Simulation summary

| Formula | System | Theory | Remark | Bader charge of C (ground state) [e] | Range of the initial-state C 1s shifts over the like atoms (highest less lowest) [eV] |
|---|---|---|---|---|---|
| monoclinic HfO2 (-111) surface after fluorination (18.3 × 10¹⁴ F atoms/cm²) | C atom (bonded to 3 H and C; one of 3 alike) of intact adsorbed dicobalt hexacarbonyl tert-butylacetylene, areal coverage of 0.76 per square nanometer | r2SCAN on r2SCAN+rVV10 geometries | the surface is metastable, as it has a lower form; a bond of the surface opens | 0.03 | 0.24 |